the Al$_3$Sc/HfO$_2$ interface was studied in r2SCAN meta-GGA (remark: a learned potential made the glass; this method failed a lab check: effective work function on HfO₂), where its metal gate effective work function equals 3.45 eV.
InSe on HfS3 was studied in r2SCAN+rVV10, where its binding energy per unit area equals 14.1 meV/Å^2, its interlayer distance d equals 3.45 Å and its interface dipole Δ equals 0.0168 eV.
Im-3m Nb(111) on P63/mmc Sc2O2S(0001) was studied in r2SCAN+rVV10 (remark: this method failed a lab check: work of separation), where its separation work equals 1.59 J/m^2.
F-43m InP(110) on P4/nmm LaOF(100) was studied in r2SCAN+rVV10, where its separation work equals 1.22 J/m^2, its minimum interfacial distance equals 2.18 Å and its interface dipole Δ equals 2.57 eV.
I-42d MgGeAs2(001) on R-3m NiCl2(0001) was studied in r2SCAN+rVV10 with HSE06 band edges, where its ΔE$_v$ (film relative to the substrate) equals 2.41 eV and its ΔE$_c$ (film relative to the substrate) equals -0.307 eV.
Within r2SCAN+rVV10, the Ir(111)–Sc$_2$Si$_2$O$_7$(110) interface (remark: this method failed a lab check: a work of adhesion's change between two substrates) is found to have an ideal work of separation (W$_{sep}$) of 0.950 J/m^2, a work of adhesion W$_{ad}$ (at most 2γ_metal) of 0.947 J/m^2 and an equilibrium wetting angle θ$_{eq}$ of 132 °.
Within dielectric-dependent PBE0, amorphous Mg2Ta2O7 on 4H-SiC (remark: a learned potential made the glass) is found to have a calculated forbidden gap width of the dielectric of 6.29 eV.
Within r2SCAN with HSE06 band edges, ZrN on Si(001) (remark: this method failed a lab check: a barrier's change between two nitrides or other such compounds on Si or Ge) is found to have an n-SBH of 0.323 eV and a p-SBH of 0.796 eV.
Within r2SCAN+rVV10, KMgH$_3$(110) deposited on BaSnO$_3$(110), lattice match 2 is found to have a separation work of 2.37 J/m^2, a minimum interfacial distance of 1.89 Å and an interface dipole Δ of -0.658 eV.
the SrGa$_2$Te$_4$(010)/GaGeTe(0001) interface was studied in r2SCAN+rVV10 with HSE06 band edges, where its ΔE$_v$ (film relative to the substrate) equals 0.227 eV and its ΔE$_c$ (film relative to the substrate) equals 0.270 eV.
Within r2SCAN+rVV10 with HSE06 band edges, I-42d CuInSe2(101) on R-3m AgScO2(0001) is found to have a ΔE$_v$ (film relative to the substrate) of 0.765 eV and a ΔE$_c$ (film relative to the substrate) of -2.02 eV.
Within r2SCAN meta-GGA, amorphous Sr0.6Y0.4O1.2 on GaN (remark: a learned potential made the glass) is found to have a gate dielectric density of 4.46 g/cm³ and a high-frequency dielectric constant of the insulator of 3.41.
CuScS$_2$(11-20) deposited on LiAlSi(110) was studied in r2SCAN+rVV10, where its separation work equals 0.887 J/m^2, its minimum interfacial distance equals 2.33 Å and its interface dipole Δ equals 0.419 eV.
Within r2SCAN+rVV10, Cr$_2$O$_3$(10-11) deposited on rhombohedral Al$_2$O$_3$(01-12), lattice match 3 is found to have a separation work of 1.85 J/m^2, a minimum interfacial distance of 1.81 Å and an interface dipole Δ of 0.316 eV.
the Sb(0001)–YF$_3$(111) interface was studied in r2SCAN+rVV10, where its equilibrium interfacial distance d$_0$ equals 2.29 Å.
PtSeTe on ZrNBr was studied in HSE06 with r2SCAN's spin-orbit shift, where its calculated E$_g$(bottom layer) equals 2.58 eV and its calculated E$_g$(top layer) equals 1.13 eV.